Simulation summary

Sc3Rh2Pt (P4/mmm, no. 123), -1% (001) biaxial strain by r²SCAN -> lattice constant a 3.196 Å, mean distance to the nearest neighbour 2.787 Å
ZrSnTe4 (Cmc21), +2.25% uniaxial strain along [010] by HSE06+D3 -> lattice constant a 4.049 Å, lattice constant b 17.00 Å, lattice constant c 11.33 Å, density 6.136 g/cm³, mean distance to the nearest neighbour 2.815 Å, shortest distance from Te to its first shell of neighbours 2.715 Å
IrB (Cmcm), -1.5% biaxial strain in the (010) plane by r²SCAN -> lattice constant a 3.930 Å, lattice constant b 5.928 Å, lattice constant c 3.876 Å, density 14.94 g/cm³, mean distance to the nearest neighbour 2.107 Å, shortest distance from B to its first shell of neighbours 2.107 Å
LiCuZnHfS4 (P222) by HSE -> lattice constant a 5.409 Å, lattice constant b 5.513 Å, lattice constant c 5.551 Å, density 4.441 g/cm³, mean distance to the nearest neighbour 2.365 Å, shortest distance from Li to its first shell of neighbours 2.401 Å
Co5Ge3 (Cmmm, no. 65), +2.4% (010) biaxial strain by GGA-PBEsol -> lattice constant a 6.642 Å, lattice constant b 7.342 Å, lattice constant c 3.784 Å, density 9.224 g/cm³, mean distance to the nearest neighbour 2.414 Å, shortest distance from Co to its first shell of neighbours 2.355 Å
Ge4STe3 (R3m) by HSE -> lattice constant a 8.199 Å, lattice constant c 10.87 Å, density 5.553 g/cm³, mean distance to the nearest neighbour 2.625 Å, shortest distance from Ge to its first shell of neighbours 2.457 Å, longest distance from Ge to its first shell of neighbours 3.193 Å
Fe5CoRh2 (I4/mmm, no. 139) by GGA-PBEsol -> lattice constant a 5.783 Å, lattice constant c 5.809 Å, density 9.300 g/cm³, mean distance to the nearest neighbour 2.508 Å, shortest distance from Fe to its first shell of neighbours 2.508 Å, longest distance from Fe to its first shell of neighbours 2.508 Å
Sr4Zr3O10 (I4/mmm) by r²SCAN -> lattice constant a 4.145 Å, lattice constant c 29.27 Å, density 5.177 g/cm³, mean distance to the nearest neighbour 2.211 Å
MoAs2 (Cmc2_1, no. 36), P = 6 GPa by r²SCAN -> lattice constant a 3.232 Å, lattice constant b 11.65 Å, lattice constant c 5.252 Å, density 8.254 g/cm³, mean distance to the nearest neighbour 2.440 Å, shortest distance from As to its first shell of neighbours 2.379 Å
Cr5B3 (I4/mcm) by r²SCAN -> lattice constant a 5.410 Å, lattice constant c 9.862 Å, density 6.729 g/cm³, mean distance to the nearest neighbour 2.076 Å, shortest distance from Cr to its first shell of neighbours 2.145 Å, longest distance from Cr to its first shell of neighbours 2.253 Å [measured: a = 5.48 Å (D8_l (Cr5B3 type))]
Rb2HCl (P4/mmm) by GGA-PBEsol -> lattice constant a 4.501 Å, lattice constant c 6.363 Å, density 2.672 g/cm³, mean distance to the nearest neighbour 3.181 Å
TiCo5 (Cm, no. 8), +1.5% (010) biaxial strain by GGA-PBEsol -> lattice constant a 9.252 Å, lattice constant b 2.502 Å, lattice constant c 5.959 Å, density 8.547 g/cm³, mean distance to the nearest neighbour 2.432 Å, shortest distance from Ti to its first shell of neighbours 2.463 Å
Ti2NbAl9 (C2/m, no. 12), +1% (001) biaxial strain by r²SCAN -> lattice constant a 9.489 Å, lattice constant b 3.858 Å, lattice constant c 11.43 Å, density 3.758 g/cm³, mean distance to the nearest neighbour 2.706 Å, shortest distance from Nb to its first shell of neighbours 2.723 Å
Zn6SSe2Te3 (Pm, no. 6), -1.5% (001) biaxial strain by GGA-PBEsol -> lattice constant a 6.999 Å, lattice constant b 4.053 Å, lattice constant c 10.14 Å, density 5.571 g/cm³, mean distance to the nearest neighbour 2.436 Å, shortest distance from Te to its first shell of neighbours 2.567 Å
In5GaP4Sb2 (Cm, no. 8), +1.6% (001) biaxial strain by r²SCAN -> lattice constant a 16.16 Å, lattice constant b 4.323 Å, lattice constant c 10.06 Å, density 4.976 g/cm³, mean distance to the nearest neighbour 2.559 Å, shortest distance from Ga to its first shell of neighbours 2.367 Å
Mg2Zn3S2Se3 (Imm2), -1% biaxial strain in the (010) plane by HSE -> lattice constant a 3.970 Å, lattice constant b 4.052 Å, lattice constant c 28.25 Å, density 3.988 g/cm³, mean distance to the nearest neighbour 2.436 Å, shortest distance from Mg to its first shell of neighbours 2.446 Å